Computed values

| formula | space group | functional | E_mix (ref. AlSb and GaSb, both F-43m) [meV atom⁻¹] |
|---|---|---|---|
| ordered Al0.25Ga0.75Sb | P-43m, #215 | LDA | 2.711 |